Compound & System & Method & HOMO energy at 0.4 Å [eV] & HOMO energy at 0.45 Å [eV] & HOMO energy at 0.5 Å [eV] & HOMO energy at 0.6 Å [eV] & HOMO energy at 0.7 Å [eV] & HOMO energy at 0.8 Å [eV] \\
\hline
lanthanum–lead neutral-atom pair in isolation & lowest electronic state identified & scalar-relativistic r2SCAN & -2.68 & -2.62 & -2.36 & -2.72 & -3.28 & -3.39 \\